Relaxed structures from a DFT study of B on Ga's site at the threading screw (c-type) dislocation in GaN (P63mc)

They can include metastable forms and reference structures, such as a clean host or a free molecule. Learned potentials proposed many of the starting structures, and made any amorphous part.

The defect in the dipole's cell (BGa335N336, charge +2, net moment 2 μB), relaxed in r2SCAN:
672
Lattice="17.5781 -19.2567 2.5678 20.6375 19.2567 -2.5087 0 0 10.3674" pbc="T T T"
N 15.376 13.304 -1.388
N 16.963 10.537 -1.336
N 23.309 10.565 -1.296
N 24.895 13.325 -1.288
N 20.136 10.553 -1.239
N 18.543 13.315 -1.19
N 21.719 13.325 -1.16
N 20.113 16.085 -0.956
N 23.292 16.091 -0.992
Ga 13.75 8.703 -0.913
Ga 26.514 8.728 -0.865
Ga 15.345 11.455 -0.797
Ga 15.347 5.954 -0.655
Ga 16.94 8.706 -0.68
Ga 23.318 8.735 -0.654
Ga 24.922 11.474 -0.724
Ga 24.888 6.008 -0.646
Ga 20.13 8.72 -0.592
Ga 18.533 11.462 -0.617
Ga 21.726 11.473 -0.593
Ga 16.934 14.21 -0.574
Ga 18.538 5.965 -0.504
Ga 21.72 5.981 -0.5
Ga 20.124 14.215 -0.463
Ga 23.318 14.219 -0.508
N 4.257 3.235 -0.251
Ga 16.958 3.214 -0.325
Ga 20.145 3.225 -0.273
Ga 23.322 3.248 -0.333
Ga 18.516 16.961 -0.254
Ga 21.701 16.965 -0.232
N 32.792 3.22 -0.069
Ga 12.214 0.472 0.002
Ga 15.391 0.467 -0.014
Ga 18.573 0.469 0.004
Ga 21.748 0.484 0.018
Ga 24.903 0.527 -0.003
N 7.501 3.225 0.07
Ga 2.632 2.287 0.225
N 9.306 0.318 0.278
Ga 34.443 2.267 0.332
Ga 23.388 -2.258 0.388
Ga 5.828 2.282 0.36
N 28.264 -3.151 0.503
Ga 13.831 -2.291 0.47
Ga 31.181 2.322 0.474
N 29.503 3.348 0.534
N 9.051 5.952 0.509
N 31.217 5.972 0.486
Ga 26.587 -2.222 0.64
N 10.618 8.708 0.7
Ga 24.986 -5.004 0.788
N 8.957 -3.16 0.775
N 10.732 3.215 0.822
Ga 32.869 5.02 0.818
N 29.65 8.726 0.756
N 7.431 -5.936 0.925
Ga 12.246 -5.046 0.898
Ga 10.652 -2.279 0.906
Ga 9.048 2.396 0.88
Ga 7.392 5.037 0.878
N 12.22 5.947 0.978
N 28.039 5.987 0.978
N 13.791 8.7 1.043
Ga 10.648 -7.791 1.142
Ga 26.567 -7.777 1.085
N 26.479 8.736 1.09
Ga 28.153 -4.996 1.2
N 31.376 -3.164 1.161
Ga 8.983 7.786 1.153
N 15.387 11.445 1.157
N 24.897 11.497 1.231
N 5.815 -3.171 1.319
N 15.373 5.923 1.302
N 24.897 5.959 1.308
N 16.963 8.69 1.274
N 23.309 8.723 1.3
N 18.551 11.465 1.336
Ga 9.066 -5.003 1.362
N 13.801 3.143 1.438
N 26.49 3.19 1.364
Ga 10.581 5.038 1.397
Ga 29.711 5.094 1.352
N 20.136 8.707 1.362
N 21.723 11.481 1.36
N 16.974 14.225 1.379
N 23.308 14.252 1.446
Ga 7.479 -7.783 1.507
Ga 29.738 -7.788 1.451
N 34.516 -3.168 1.512
N 18.551 5.934 1.451
N 21.726 5.948 1.454
Ga 12.162 7.793 1.54
N 20.136 14.237 1.49
Ga 29.747 -2.216 1.574
N 16.973 3.166 1.632
N 23.338 3.184 1.624
Ga 28.104 7.822 1.585
Ga 31.328 -5.039 1.693
N 7.175 -0.384 1.686
N 28.328 0.387 1.678
N 20.156 3.178 1.683
Ga 13.755 10.539 1.65
Ga 26.518 10.571 1.73
N 18.547 16.994 1.699
N 21.714 17.001 1.722
Ga 5.874 -5.041 1.789
N 1.024 -0.41 1.841
N 4.168 -0.396 1.806
N 32.876 -0.377 1.837
Ga 15.347 7.787 1.843
Ga 15.368 13.259 1.843
Ga 7.398 -2.279 1.893
N 36.064 -0.409 1.894
N 15.408 0.398 1.943
Ga 28.109 2.323 1.889
Ga 13.755 5.036 1.872
Ga 26.521 5.078 1.869
Ga 24.922 7.819 1.871
Ga 16.949 10.53 1.895
Ga 23.328 10.563 1.936
Ga 24.924 13.318 1.941
N 29.565 -0.268 2.047
N 12.244 0.317 1.965
N 18.588 0.418 1.96
N 21.78 0.426 1.975
N 24.992 0.422 1.96
Ga 18.542 7.793 2.002
Ga 21.732 7.807 2.011
Ga 20.137 10.548 1.991
Ga 18.542 13.287 2.039
Ga 32.907 -2.292 2.148
Ga 12.226 2.251 2.053
Ga 16.95 5.044 2.1
Ga 23.328 5.064 2.101
Ga 21.73 13.302 2.069
N 18.614 -16.024 2.237
Ga 4.244 -2.286 2.191
N 2.624 2.349 2.18
Ga 20.141 5.052 2.17
Ga 23.317 16.055 2.235
N 15.394 -16.031 2.273
N 17.011 -2.337 2.273
N 20.208 -2.325 2.26
N 23.416 -2.318 2.346
Ga 8.781 0.356 2.306
Ga 15.384 2.292 2.317
Ga 24.934 2.323 2.311
N 34.436 2.346 2.288
N 5.814 2.369 2.31
Ga 20.126 16.042 2.273
N 13.828 -2.354 2.423
Ga 18.565 2.3 2.398
Ga 21.75 2.31 2.403
N 17 -13.291 2.485
N 20.215 -13.285 2.502
N 18.61 -5.072 2.479
N 21.812 -5.06 2.533
N 31.176 2.456 2.499
N 13.782 -13.295 2.628
N 18.607 -10.55 2.596
N 17.005 -7.815 2.622
N 20.212 -7.806 2.611
N 15.41 -5.081 2.575
N 26.653 -2.32 2.611
Ga 2.598 0.461 2.583
Ga 5.706 0.469 2.596
Ga 37.654 0.455 2.646
Ga 31.378 0.582 2.607
N 23.429 -13.29 2.692
N 15.395 -10.557 2.673
N 21.817 -10.544 2.68
N 25.014 -5.039 2.743
Ga 13.854 -0.457 2.747
Ga 17.006 -0.455 2.696
Ga 20.182 -0.446 2.703
Ga 23.369 -0.432 2.734
Ga 34.486 0.449 2.653
Ga 17.012 -16.973 2.779
N 13.802 -7.818 2.787
N 23.415 -7.794 2.755
Ga 26.562 -0.421 2.784
N 8.979 2.223 2.849
N 7.434 5.039 2.832
N 32.837 5.095 2.768
N 12.189 -10.546 2.904
N 25.016 -10.546 2.917
N 12.22 -5.081 2.852
N 10.666 -2.366 2.875
Ga 18.606 -14.221 3.045
N 26.602 -7.79 3.04
Ga 18.614 -3.204 2.974
Ga 21.801 -3.189 3.015
Ga 4.202 3.211 2.974
Ga 15.414 -14.23 3.097
Ga 21.793 -14.22 3.143
N 10.605 -7.775 3.1
Ga 15.441 -3.214 3.058
Ga 10.806 -0.502 3.081
Ga 32.859 3.207 3.128
N 9.031 7.765 3.112
Ga 17.013 -11.474 3.224
Ga 20.201 -11.465 3.232
Ga 18.611 -8.714 3.248
Ga 17.024 -5.965 3.195
Ga 20.207 -5.952 3.178
N 28.202 -5.047 3.157
Ga 25 -3.162 3.196
Ga 15.425 -8.725 3.332
Ga 21.797 -8.705 3.319
Ga 23.391 -5.938 3.311
N 9.011 -4.984 3.324
Ga 12.294 -3.233 3.344
Ga 7.376 3.165 3.288
N 29.63 5.034 3.29
Ga 13.824 -11.477 3.376
Ga 23.384 -11.465 3.401
N 29.783 -7.794 3.408
Ga 13.847 -5.977 3.374
N 10.63 4.972 3.36
Ga 24.974 -8.706 3.539
N 7.433 -7.756 3.465
N 29.924 -2.448 3.512
N 12.204 7.756 3.499
N 28.068 7.787 3.541
Ga 12.236 -8.714 3.566
Ga 26.558 -5.946 3.612
N 31.41 -5.078 3.642
N 13.788 10.531 3.606
Ga 10.652 -11.464 3.692
Ga 10.652 -5.94 3.725
N 5.846 -4.98 3.747
Ga 28.196 -3.225 3.731
Ga 8.979 5.929 3.735
Ga 31.293 5.936 3.718
N 26.486 10.56 3.686
N 27.961 2.246 3.818
N 13.798 4.99 3.83
N 26.477 5.042 3.821
N 15.376 7.766 3.798
N 24.896 7.802 3.823
N 16.963 10.537 3.848
N 15.372 13.305 3.796
Ga 9.062 -8.698 3.911
Ga 28.148 -8.71 3.874
N 7.428 -2.163 3.854
Ga 29.64 3.217 3.882
Ga 10.571 8.702 3.927
N 20.138 10.551 3.945
N 23.311 10.561 3.889
N 24.894 13.325 3.897
Ga 29.747 -5.968 4.042
Ga 9.065 -3.167 3.988
N 12.254 2.186 4.002
Ga 10.608 3.168 4.046
N 18.552 7.78 3.955
N 21.725 7.794 3.964
Ga 29.706 8.715 3.984
N 18.545 13.309 3.994
N 21.72 13.322 4.024
N 32.983 -2.272 4.094
N 4.255 -2.234 4.146
Ga 29.762 -0.654 4.142
N 16.968 5.012 4.055
N 20.141 5.026 4.122
N 23.308 5.04 4.052
Ga 7.476 -5.933 4.151
Ga 12.162 5.943 4.206
Ga 28.125 5.969 4.217
N 20.115 16.081 4.228
N 23.291 16.09 4.192
N 15.387 2.246 4.271
N 24.887 2.29 4.26
Ga 13.751 8.703 4.271
Ga 26.52 8.727 4.32
Ga 31.388 -3.3 4.408
N 18.562 2.264 4.353
N 21.734 2.277 4.356
Ga 15.344 11.454 4.387
Ga 5.889 -3.18 4.546
N 2.647 0.501 4.536
N 5.843 0.535 4.527
Ga 15.349 5.955 4.529
Ga 24.92 5.99 4.531
Ga 16.941 8.706 4.504
Ga 23.325 8.728 4.53
Ga 24.922 11.473 4.461
N 31.352 0.442 4.566
N 34.507 0.483 4.604
N 37.679 0.492 4.6
Ga 26.517 3.254 4.622
Ga 20.133 8.718 4.592
Ga 18.535 11.458 4.568
Ga 21.728 11.47 4.591
Ga 16.936 14.201 4.611
N 17.006 -16.916 4.734
Ga 34.528 -3.233 4.737
N 13.763 -0.504 4.702
N 16.974 -0.491 4.651
N 20.161 -0.481 4.657
N 23.323 -0.474 4.685
N 26.428 -0.46 4.737
Ga 13.76 3.208 4.666
Ga 18.541 5.965 4.68
Ga 21.73 5.98 4.683
Ga 20.125 14.212 4.721
Ga 23.317 14.219 4.676
N 18.598 -3.227 4.929
Ga 7.477 -0.407 4.93
N 4.255 3.241 4.931
Ga 16.959 3.215 4.859
Ga 20.145 3.226 4.912
Ga 23.323 3.249 4.855
Ga 18.516 16.953 4.93
N 18.606 -14.174 4.999
N 15.386 -3.233 5.014
N 21.807 -3.219 4.971
Ga 4.248 -0.453 5.045
Ga 32.915 -0.512 5.045
N 10.428 -0.355 5.038
Ga 28.024 0.54 4.984
Ga 21.701 16.963 4.952
N 15.401 -14.178 5.053
N 21.807 -14.17 5.097
N 17.003 -5.968 5.15
N 20.213 -5.963 5.132
Ga 1.056 -0.462 5.072
Ga 36.093 -0.474 5.124
N 32.855 3.229 5.067
N 17.005 -11.443 5.177
N 20.211 -11.438 5.185
N 18.61 -8.704 5.202
N 25.019 -3.208 5.156
Ga 12.197 0.48 5.209
Ga 15.385 0.468 5.173
Ga 18.567 0.47 5.188
Ga 21.738 0.484 5.201
Ga 24.881 0.519 5.186
N 13.8 -11.446 5.331
N 15.401 -8.708 5.286
N 21.818 -8.704 5.273
N 13.79 -5.968 5.33
N 23.422 -5.958 5.268
N 12.156 -3.206 5.306
N 7.495 3.228 5.253
N 23.416 -11.455 5.355
N 9.242 0.416 5.404
Ga 2.635 2.289 5.408
Ga 15.415 -16.058 5.495
Ga 18.602 -16.049 5.463
N 12.194 -8.713 5.524
N 25.017 -8.715 5.496
Ga 17.005 -2.287 5.502
Ga 20.192 -2.279 5.488
Ga 5.821 2.289 5.548
Ga 34.48 2.27 5.511
N 26.618 -5.953 5.572
Ga 23.378 -2.261 5.571
Ga 17.01 -13.304 5.713
Ga 20.195 -13.296 5.73
N 10.602 -11.476 5.652
N 10.586 -5.943 5.683
Ga 18.609 -5.038 5.709
N 28.237 -3.172 5.687
Ga 13.821 -2.287 5.654
Ga 31.359 2.197 5.718
N 31.205 5.927 5.69
N 9.053 5.95 5.693
Ga 18.606 -10.546 5.826
N 28.195 -8.725 5.831
Ga 20.204 -7.789 5.841
Ga 15.423 -5.045 5.806
Ga 21.796 -5.028 5.762
Ga 26.555 -2.24 5.817
N 29.635 3.178 5.812
Ga 13.829 -13.307 5.859
Ga 23.38 -13.307 5.917
Ga 15.421 -10.552 5.902
Ga 21.794 -10.544 5.908
N 9.017 -8.708 5.867
Ga 17.016 -7.796 5.852
N 10.619 8.708 5.884
N 29.66 8.716 5.939
Ga 13.829 -7.801 6.018
Ga 23.389 -7.783 5.983
N 29.785 -5.953 5.998
Ga 24.977 -5.015 5.973
N 8.942 -3.153 5.962
N 10.737 3.215 6.019
Ga 32.872 4.995 6.002
Ga 12.237 -10.556 6.139
Ga 24.977 -10.551 6.145
N 7.427 -5.932 6.107
Ga 12.241 -5.035 6.082
Ga 10.631 -2.273 6.12
Ga 9.042 2.396 6.073
Ga 7.391 5.038 6.062
N 12.222 5.947 6.162
N 28.11 5.931 6.188
N 13.792 8.701 6.227
Ga 10.65 -7.781 6.327
Ga 26.564 -7.783 6.268
N 31.352 -3.159 6.345
Ga 8.984 7.785 6.337
N 26.494 8.716 6.275
N 15.387 11.447 6.34
Ga 28.144 -5.009 6.38
N 24.902 11.489 6.416
Ga 9.061 -5 6.547
N 5.813 -3.169 6.504
N 15.372 5.921 6.486
N 24.911 5.952 6.484
N 16.963 8.69 6.458
N 20.137 8.707 6.546
N 23.315 8.718 6.483
N 18.551 11.467 6.521
N 21.724 11.48 6.544
Ga 29.736 -7.791 6.635
N 13.8 3.136 6.627
N 26.565 3.161 6.578
Ga 29.725 4.925 6.579
Ga 10.583 5.038 6.587
N 18.552 5.933 6.635
N 21.732 5.947 6.637
N 16.97 14.23 6.565
N 23.308 14.249 6.63
Ga 7.477 -7.778 6.692
N 34.521 -3.186 6.694
Ga 29.698 -2.218 6.728
Ga 12.163 7.793 6.725
N 20.135 14.238 6.675
N 16.974 3.165 6.816
N 23.348 3.187 6.811
Ga 28.125 7.791 6.753
Ga 13.755 10.539 6.835
Ga 31.319 -5.038 6.872
N 7.166 -0.382 6.865
N 20.159 3.179 6.868
Ga 26.523 10.557 6.911
N 18.539 16.997 6.884
N 21.711 17.002 6.907
Ga 5.873 -5.039 6.973
N 1.027 -0.412 7.027
N 4.168 -0.394 6.995
N 32.897 -0.433 7.011
N 28.227 0.453 6.969
Ga 26.532 5.053 7.031
Ga 15.347 7.786 7.027
Ga 15.366 13.26 7.027
Ga 7.391 -2.266 7.082
N 36.074 -0.419 7.081
N 15.406 0.393 7.129
N 18.586 0.417 7.144
N 24.967 0.424 7.145
Ga 28.299 2.398 7.102
Ga 13.754 5.032 7.056
Ga 24.929 7.81 7.05
Ga 16.948 10.53 7.078
Ga 23.33 10.559 7.118
Ga 24.924 13.311 7.124
N 12.234 0.288 7.156
N 21.774 0.428 7.159
Ga 12.231 2.226 7.245
Ga 18.543 7.792 7.185
Ga 21.735 7.806 7.194
Ga 20.137 10.549 7.175
Ga 18.539 13.29 7.224
Ga 32.909 -2.319 7.328
N 29.475 -0.282 7.275
Ga 16.951 5.042 7.284
Ga 23.337 5.064 7.283
Ga 21.729 13.302 7.253
N 15.419 -16.026 7.448
N 18.621 -16.021 7.417
Ga 4.243 -2.285 7.374
N 20.207 -2.325 7.444
N 2.63 2.35 7.364
Ga 20.144 5.052 7.352
Ga 23.316 16.054 7.419
N 17.012 -2.34 7.457
N 23.412 -2.314 7.53
Ga 8.802 0.344 7.498
Ga 15.386 2.287 7.502
Ga 24.964 2.325 7.462
N 34.5 2.337 7.466
N 5.81 2.371 7.498
Ga 20.121 16.045 7.456
N 13.831 -2.367 7.605
Ga 18.567 2.299 7.582
Ga 21.757 2.311 7.584
N 31.417 2.309 7.591
N 17.002 -13.29 7.668
N 20.216 -13.283 7.685
N 18.611 -5.073 7.663
N 21.812 -5.059 7.717
N 13.784 -13.298 7.817
N 18.607 -10.549 7.78
N 17.006 -7.817 7.806
N 20.212 -7.806 7.795
N 15.413 -5.087 7.759
N 26.645 -2.304 7.797
Ga 34.486 0.442 7.822
Ga 2.599 0.462 7.767
Ga 5.715 0.468 7.78
Ga 31.404 0.517 7.804
Ga 37.657 0.453 7.829
N 23.429 -13.288 7.874
N 15.396 -10.56 7.857
N 21.818 -10.543 7.863
N 23.416 -7.793 7.939
N 25.013 -5.034 7.93
Ga 13.845 -0.468 7.927
Ga 17.005 -0.457 7.88
Ga 20.181 -0.445 7.886
Ga 23.365 -0.427 7.917
Ga 26.564 -0.395 7.924
Ga 17.026 -16.973 7.961
N 13.803 -7.83 7.972
N 12.229 -5.1 8.034
N 8.965 2.26 8.037
N 7.424 5.056 8.016
N 32.82 5.052 7.964
N 12.185 -10.561 8.097
N 25.018 -10.546 8.101
N 10.681 -2.429 8.075
Ga 18.608 -14.22 8.229
N 26.602 -7.789 8.224
Ga 15.443 -3.219 8.241
Ga 18.614 -3.205 8.157
Ga 21.801 -3.188 8.198
Ga 4.203 3.214 8.159
Ga 15.418 -14.231 8.283
Ga 21.793 -14.217 8.327
N 10.607 -7.784 8.283
N 28.2 -5.048 8.34
Ga 10.716 -0.546 8.276
Ga 32.895 3.157 8.323
N 9.031 7.769 8.295
Ga 17.014 -11.474 8.408
Ga 20.201 -11.464 8.416
Ga 18.612 -8.715 8.432
Ga 17.026 -5.967 8.38
Ga 20.208 -5.952 8.362
Ga 24.999 -3.154 8.377
Ga 15.427 -8.73 8.516
Ga 21.797 -8.704 8.503
Ga 23.391 -5.936 8.495
N 9.01 -5.005 8.507
Ga 12.307 -3.255 8.536
Ga 7.375 3.18 8.463
N 10.627 4.975 8.547
Ga 13.824 -11.483 8.561
Ga 23.384 -11.463 8.584
N 7.435 -7.766 8.649
N 29.783 -7.793 8.592
Ga 13.851 -5.989 8.558
Ga 24.974 -8.706 8.723
N 29.915 -2.455 8.695
N 29.516 4.75 8.661
N 12.203 7.757 8.683
N 28.064 7.774 8.711
Ga 12.233 -8.727 8.752
Ga 26.555 -5.946 8.797
N 31.408 -5.077 8.822
N 13.788 10.533 8.79
Ga 10.643 -11.505 8.881
Ga 10.656 -5.95 8.907
N 5.846 -4.989 8.931
Ga 28.177 -3.229 8.909
Ga 31.234 5.833 8.916
Ga 8.976 5.933 8.916
N 26.488 10.557 8.867
N 7.431 -2.187 9.04
N 13.795 4.988 9.013
N 26.418 5.063 8.986
N 15.375 7.766 8.982
N 24.888 7.81 9.005
Ga 9.065 -8.709 9.095
Ga 28.148 -8.71 9.058
N 28.147 2.516 9.054
N 18.551 7.779 9.138
N 21.722 7.795 9.147
Ga 10.571 8.704 9.111
Ga 29.747 -5.967 9.226
Ga 9.076 -3.188 9.161
N 12.241 2.178 9.191
Ga 10.568 3.149 9.19
N 16.966 5.011 9.238
N 23.295 5.04 9.237
Ga 29.701 8.695 9.168
Ga 7.475 -5.944 9.335
N 32.968 -2.259 9.283
N 4.255 -2.238 9.329
Ga 29.75 -0.672 9.266
N 20.136 5.025 9.305
N 24.893 2.286 9.42
Ga 12.158 5.94 9.388
Ga 28.05 5.984 9.404
N 15.386 2.246 9.455
N 18.563 2.263 9.536
N 21.737 2.275 9.538
B 29.125 3.52 9.494
Ga 31.387 -3.304 9.596
Ga 5.887 -3.191 9.727
N 2.649 0.499 9.721
N 5.869 0.521 9.717
N 16.981 -0.493 9.835
N 20.17 -0.481 9.841
N 31.26 0.448 9.808
N 34.47 0.487 9.781
N 37.666 0.492 9.784
Ga 13.754 3.206 9.845
Ga 26.452 3.309 9.786
N 17.028 -16.918 9.918
Ga 34.517 -3.223 9.924
N 13.779 -0.511 9.886
N 23.345 -0.468 9.873
N 26.496 -0.387 9.887
N 18.603 -3.227 10.113
Ga 7.508 -0.442 10.093
Ga 28.044 0.684 10.093
N 15.4 -14.181 10.239
N 18.606 -14.173 10.184
N 15.393 -3.239 10.198
N 21.816 -3.215 10.155
Ga 4.254 -0.457 10.224
Ga 32.879 -0.493 10.248
N 21.805 -14.167 10.281
N 17.004 -5.972 10.334
N 20.216 -5.961 10.316
N 25.043 -3.183 10.34
Ga 1.051 -0.461 10.254
Ga 36.073 -0.469 10.303
N 10.498 -0.434 10.264
N 17.002 -11.443 10.362
N 20.21 -11.435 10.369
N 18.61 -8.703 10.386
N 13.791 -11.459 10.515
N 23.414 -11.447 10.539
N 15.399 -8.716 10.471
N 21.819 -8.698 10.457
N 13.792 -5.983 10.516
N 23.43 -5.949 10.452
N 12.178 -3.226 10.499
Ga 18.611 -16.049 10.648
Ga 15.439 -16.063 10.681
N 12.184 -8.739 10.71
N 25.019 -8.71 10.68
Ga 17.009 -2.289 10.685
Ga 20.197 -2.279 10.672
N 10.567 -11.554 10.84
N 26.625 -5.944 10.756
Ga 17.007 -13.304 10.897
Ga 20.193 -13.293 10.914
N 10.59 -5.953 10.867
Ga 18.61 -5.039 10.893
Ga 21.799 -5.026 10.946
Ga 13.812 -13.322 11.039
Ga 18.604 -10.546 11.01
N 28.197 -8.722 11.015
Ga 17.014 -7.799 11.036
Ga 20.204 -7.787 11.025
Ga 15.423 -5.051 10.989
Ga 23.376 -13.298 11.101
Ga 15.414 -10.56 11.086
Ga 21.793 -10.539 11.092
N 9.018 -8.724 11.052
Ga 13.823 -7.817 11.201
Ga 23.392 -7.778 11.167
N 29.79 -5.948 11.183
Ga 12.213 -10.594 11.316
Ga 24.977 -10.547 11.329
